Crystal & Symmetry & Case & Theory & Remark & Result \\
\hline
rhombohedral Mg$_2$ScTaO$_6$ & R3 & neutral Sc-site vacancy, 40-atom cell & TASK & - & total magnetic moment per cell 3 μ_B; largest local spin magnetic moment μ$_{spin}$ 0.686 μ_B \\
orthorhombic La$_2$Co$_3$RuGe$_4$ & C222 & Rh at the Co position (site 2 of 3), 1 in 9 & r2SCAN meta-GGA & doubtful & total magnetic moment per cell 3.818 μ_B \\
CsTaP2O8 & C2/m & neutral P interstitial, 48-atom cell & mBEEF & - & total magnetic moment per cell 1 μ_B; largest local spin magnetic moment μ$_{spin}$ 0.229 μ_B \\
triclinic ScIn$_5$CN$_5$ & P1 & far pair & r2SCAN meta-GGA & doubtful: the moment doesn't fit the electron count, so bands are partly filled on this k-mesh & total magnetic moment per cell 1.89 μ_B; largest local spin magnetic moment μ$_{spin}$ 0.603 μ_B \\